Simulation summary

| crystal | symmetry | method | result |
|---|---|---|---|
| MgIrAgIn | P-42m | r2SCAN meta-GGA | density 10.69 g/cm³; mean distance to the nearest neighbour 2.785 Å; lattice constant a 6.242 Å; lattice constant c 7.006 Å |
| Ti₅CN₄ | #166 | r2SCAN meta-GGA | density 5.288 g/cm³; mean distance to the nearest neighbour 2.121 Å; lattice constant a 3.010 Å; lattice constant c 36.91 Å; mean distance from the Ti site to its 6 nearest neighbours 2.129 Å |
| strontium pyroantimonate | #63 | r2SCAN meta-GGA | density 5.707 g/cm³; mean distance to the nearest neighbour 2.050 Å; lattice constant a 3.957 Å; lattice constant b 27.45 Å; lattice constant c 5.688 Å; mean distance from the Sb site to its 6 nearest neighbours 1.996 Å |
| In₂Sn₃Se₆ | #162 | r2SCAN meta-GGA | density 5.793 g/cm³; mean distance to the nearest neighbour 2.865 Å; lattice constant a 6.999 Å; lattice constant c 7.158 Å; mean distance from the In site to its 6 nearest neighbours 2.825 Å |